Computed values

## Nb6VSn in Cmmm
r²SCAN results
interband imaginary permittivity ε″ at 0.5 eV: 111
interband imaginary permittivity ε″ at 0.75 eV: 71
interband imaginary permittivity ε″ at 1 eV: 53
interband imaginary permittivity ε″ at 1.25 eV: 49
interband imaginary permittivity ε″ at 1.5 eV: 36
interband imaginary permittivity ε″ at 2 eV: 27

## tetragonal Ag5Zn2Sn in #139
r²SCAN results
interband imaginary permittivity ε″ at 0.5 eV: 84
interband imaginary permittivity ε″ at 0.75 eV: 48
interband imaginary permittivity ε″ at 1 eV: 38
interband imaginary permittivity ε″ at 1.25 eV: 35
interband imaginary permittivity ε″ at 1.5 eV: 20
interband imaginary permittivity ε″ at 2 eV: 9.2

## orthorhombic Sr8Ag3Au2 in #65
r²SCAN results
interband imaginary permittivity ε″ at 3 eV: 2.6
interband imaginary permittivity ε″ at 5 eV: 4.2

## rhombohedral Ca2Cu15Al2 in #166
r²SCAN results
interband imaginary permittivity ε″ at 0.5 eV: 159
interband imaginary permittivity ε″ at 0.75 eV: 65
interband imaginary permittivity ε″ at 1 eV: 35
interband imaginary permittivity ε″ at 1.25 eV: 21
interband imaginary permittivity ε″ at 1.5 eV: 12
interband imaginary permittivity ε″ at 2 eV: 10

## monoclinic Ba2Au6SnSb in #12
r²SCAN results
interband imaginary permittivity ε″ at 0.5 eV: 84
interband imaginary permittivity ε″ at 0.75 eV: 44
interband imaginary permittivity ε″ at 1 eV: 28
interband imaginary permittivity ε″ at 1.25 eV: 25
interband imaginary permittivity ε″ at 1.5 eV: 20
interband imaginary permittivity ε″ at 2 eV: 12

## tetragonal TiNbMoAl in #99
r²SCAN results
interband imaginary permittivity ε″ at 3 eV: 21
interband imaginary permittivity ε″ at 5 eV: 11

## orthorhombic SrZnGaAl2 in #44
r²SCAN results
interband imaginary permittivity ε″ at 3 eV: 22
interband imaginary permittivity ε″ at 5 eV: 4.7

## hexagonal SmMgPt in #189
r²SCAN results
interband imaginary permittivity ε″ at 3 eV: 7.2
interband imaginary permittivity ε″ at 5 eV: 6.2

## monoclinic La4GeSbSe2 in #10
r2SCAN+rVV10 results
interband imaginary permittivity ε″ at 3 eV: 7.6
interband imaginary permittivity ε″ at 5 eV: 8.1

## trigonal BaLaCu2Si2 in #164
r²SCAN results
interband imaginary permittivity ε″ at 0.5 eV: 29
interband imaginary permittivity ε″ at 0.75 eV: 38
interband imaginary permittivity ε″ at 1 eV: 30
interband imaginary permittivity ε″ at 1.25 eV: 22
interband imaginary permittivity ε″ at 1.5 eV: 14
interband imaginary permittivity ε″ at 2 eV: 7.8

## YSc2Pd2 in P4/mbm
r²SCAN results
interband imaginary permittivity ε″ at 0.5 eV: 89
interband imaginary permittivity ε″ at 0.75 eV: 50
interband imaginary permittivity ε″ at 1 eV: 35
interband imaginary permittivity ε″ at 1.25 eV: 29
interband imaginary permittivity ε″ at 1.5 eV: 24
interband imaginary permittivity ε″ at 2 eV: 13

## tetragonal Ti6Ga2C in #123
r²SCAN results
interband imaginary permittivity ε″ at 3 eV: 16
interband imaginary permittivity ε″ at 5 eV: 9.8

## orthorhombic Sr3Zn2In9 in #71
r²SCAN results
interband imaginary permittivity ε″ at 0.5 eV: 99
interband imaginary permittivity ε″ at 0.75 eV: 56
interband imaginary permittivity ε″ at 1 eV: 40
interband imaginary permittivity ε″ at 1.25 eV: 35
interband imaginary permittivity ε″ at 1.5 eV: 30
interband imaginary permittivity ε″ at 2 eV: 25

## trigonal CaYNi2P2 in #164
r²SCAN results
interband imaginary permittivity ε″ at 3 eV: 5.0
interband imaginary permittivity ε″ at 5 eV: 7.9

## Ho3Rh9Sn3Si2 in P-62m
r²SCAN results
interband imaginary permittivity ε″ at 3 eV: 11
interband imaginary permittivity ε″ at 5 eV: 10

## orthorhombic Co3Pt in #65
r²SCAN results
interband imaginary permittivity ε″ at 3 eV: 16
interband imaginary permittivity ε″ at 5 eV: 6.1

## orthorhombic Ni5GeP2 in #71
r²SCAN results
interband imaginary permittivity ε″ at 3 eV: 8.7
interband imaginary permittivity ε″ at 5 eV: 9.6

## rhombohedral AuSn2 in #166
r²SCAN results
interband imaginary permittivity ε″ at 0.5 eV: 76
interband imaginary permittivity ε″ at 0.75 eV: 36
interband imaginary permittivity ε″ at 1 eV: 32
interband imaginary permittivity ε″ at 1.25 eV: 39
interband imaginary permittivity ε″ at 1.5 eV: 41
interband imaginary permittivity ε″ at 2 eV: 19

## tetragonal YIr4Sn6 in #121
r²SCAN results
interband imaginary permittivity ε″ at 3 eV: 20
interband imaginary permittivity ε″ at 5 eV: 12

## rhombohedral TlEuS2 in #166
r2SCAN+rVV10 results
interband imaginary permittivity ε″ at 0.5 eV: 36
interband imaginary permittivity ε″ at 0.75 eV: 18
interband imaginary permittivity ε″ at 1 eV: 8.2
interband imaginary permittivity ε″ at 1.25 eV: 3.3
interband imaginary permittivity ε″ at 1.5 eV: 3.5
interband imaginary permittivity ε″ at 2 eV: 1.3

## tetragonal Sc2NiAu3 in #99
r²SCAN results
interband imaginary permittivity ε″ at 3 eV: 15
interband imaginary permittivity ε″ at 5 eV: 9.5

## BaRhGa2 in Pmmn
r²SCAN results
interband imaginary permittivity ε″ at 3 eV: 5.5
interband imaginary permittivity ε″ at 5 eV: 4.3

## hexagonal AuTi4N3 in #194
r²SCAN results
interband imaginary permittivity ε″ at 0.5 eV: 89
interband imaginary permittivity ε″ at 0.75 eV: 80
interband imaginary permittivity ε″ at 1 eV: 53
interband imaginary permittivity ε″ at 1.25 eV: 40
interband imaginary permittivity ε″ at 1.5 eV: 31
interband imaginary permittivity ε″ at 2 eV: 21

## trigonal LaScCu2Ge2 in #164
r²SCAN results
interband imaginary permittivity ε″ at 0.5 eV: 31
interband imaginary permittivity ε″ at 0.75 eV: 23
interband imaginary permittivity ε″ at 1 eV: 21
interband imaginary permittivity ε″ at 1.25 eV: 18
interband imaginary permittivity ε″ at 1.5 eV: 17
interband imaginary permittivity ε″ at 2 eV: 15